When the gas-phase reaction GeCl2I2 + HI → GeClI3 + HCl is calculated with ωB97X-D3(BJ), the Ge-Cl distance (reacting bond in the first reactant) is 2.12 Å, the Ge-Cl Mayer bond order (reacting bond in the first reactant) is 1.08, the Hirshfeld charge on the Ge in the first reactant is 0.31 e, the H-I distance (reacting bond in the second reactant) is 1.61 Å and the H-I Mayer bond order (reacting bond in the second reactant) is 0.99. We ran ωB97X-D3(BJ) on the post-reaction complex of the ligand exchange InCl3 + GeH4 → InHCl2 + GeH3Cl in the gas phase (multiplicity: singlet) and found that its Ge-Cl distance (bond that the reaction forms) is 2.22 Å and its Ge-Cl Mayer bond order (bond that the reaction forms) is 0.81.